First-principles data

| Compound | Space group | Functional | Result |
|---|---|---|---|
| gallium aluminum oxide GaAl3O6 | R-3 | r²SCAN | density 4.66 g/cm³; ΔE vs. competing phases 11 meV atom⁻¹; cohesive energy 6.06 eV/atom |
| Ga6In9TlK2O24 | C2/m | r²SCAN | density 6.73 g/cm³; cohesive energy 4.49 eV/atom |
| potassium tin sulfide K4SnS4 | P-421c | r²SCAN+rVV10 | density 2.46 g/cm³; ΔE vs. competing phases 20 meV atom⁻¹; cohesive energy 3.39 eV/atom |
| Ho2SeS2 | C2/c | r²SCAN+rVV10 | density 6.13 g/cm³; ΔE vs. competing phases 36 meV atom⁻¹ |
| La3SmNi4 intermetallic | Pmm2 | r²SCAN | density 7.48 g/cm³; ΔE vs. competing phases 3 meV atom⁻¹; electronic density of states at the Fermi level N(E_F) 0.74 per eV per atom |
| ZnCu2SiSe3S | Cm | r²SCAN | density 5.02 g/cm³; ΔE vs. competing phases 10 meV atom⁻¹; cohesive energy 3.59 eV/atom |
| palladium telluride PdTe3 | P63mc | r²SCAN+rVV10 | density 7.51 g/cm³; ΔE vs. competing phases 75 meV atom⁻¹; cohesive energy 3.18 eV/atom; electronic density of states at the Fermi level N(E_F) 0.50 per eV per atom |
| thallium actinium telluride TlAcTe2 | R-3m | r²SCAN+rVV10 | density 7.15 g/cm³; ΔE vs. competing phases 19 meV atom⁻¹; cohesive energy 4.11 eV/atom |